Simulation summary

compound  space group  theory  remark  calculated band gap [eV]
FeMn  P4/mmm, No. 123  BLYP  doubtful  0.00
W3SnS7Se  P3m1  DFT-HSE06  -  0.64